First-principles data

Task: estimate the HISS result for V_O with 2 Y on 2 neighbouring Hf sites near the m-HfO2(001)/a-SiO2 interface (0.2 Å into the monoclinic HfO2 from interface 1) (remark: one site in one model; a metastable level in HSE06; the defect moves or rebonds away from this site; involves a charge at which the stack's own anions bond to each other; the same calculation in HSE06 missed its lab check).
Answer: trap energy above the monoclinic HfO2 valence band, +2/+1 transition 2.17 eV